DFT results

NbS2 (space group R-3m), -3% axial strain in the [11-20] direction by rVV10 → V/N 20.1 Å^3/atom